Calculated properties

formula  symmetry  case  functional  remark  result
L12 TiPd₃  -  -  SevenNet-l3i5 (machine-learned potential)  without LO-TO splitting  highest zone-center phonon 213 cm-1
Zr₃Ti₆CN₂  C2/m, #12  -  HISS  -  volume 15.2 Å³/atom
Cd₃Pt₄Cu  I4/mmm, #139  -  BEEF-vdW  -  density of states within about 0.2 eV of the Fermi level 0.321 states/eV per atom
Ga₂AlBP₄  P3m1, #156  +3% biaxial strain in (101̄0), no Poisson relaxation  DFT-PBEsol  -  lowest optical phonon at the zone centre (negative if imaginary) 71.62 cm⁻¹